C on N's site with added H near the interface of Al2O3 on GaN(0001), 1.5 Å into the GaN from interface 1, the Ga face, (0001), of GaN against Al2O3
functional: TASK
remark: one site in one model; a metastable level in HSE06; includes a wider rearrangement of the stack; its depth differs with its charge; the same calculation in HSE06 missed its lab check
transition level above valence band of GaN (+4/+3): 0.04 eV
transition level above valence band of GaN (+3/+2): 0.50 eV

an N vacancy near the interface of Si3N4 on the polar faces of GaN, 3.9 Å into the GaN from interface 1, the Ga face, (0001), of GaN against Si3N4
functional: HISS
remark: one site in one model; a metastable level in HSE06; the same calculation in HSE06 missed its lab check
transition level above valence band of GaN (+3/+2): 0.91 eV
transition level above valence band of GaN (+2/+1): 0.83 eV

H-decorated V_O near the interface between SiO2 and the polar GaN surfaces, 1.4 Å into the amorphous SiO2 from interface 2, the N face, (000-1), of GaN against SiO2
functional: DFT (r2SCAN)
remark: one site in one model; one charge is only metastable; the passivant doesn't stay bonded at the defect; its depth differs with its charge; the same calculation in HSE06 missed its lab check
transition level above valence band of GaN (+1/-1): 2.99 eV

V_N–H pair near the Al2SiO5/GaN(0001) heterointerface, 0.8 Å into the GaN from interface 2, the N face, (000-1), of GaN against Al2SiO5
functional: DFT (r2SCAN)
remark: one site in one model; one charge is only metastable; the passivant doesn't stay bonded at the defect; includes a wider rearrangement of the stack; its depth differs with its charge; the same calculation in HSE06 missed its lab check
transition level above valence band of GaN (+2/+1): 2.40 eV

Al vacancy near the interface of Al0.25Ga0.75N strained in-plane to the GaN(0001) lattice, 1.0 Å into the Al0.25Ga0.75N from interface 2, the N face, (000-1), of GaN against Al0.25Ga0.75N, at a site bonded to 4 N
functional: HISS
remark: one site in one model; the defect moves or rebonds away from this site; the same calculation in HSE06 missed its lab check
transition level above valence band of GaN (+4/+3): 0.22 eV
transition level above valence band of GaN (+3/0): 1.09 eV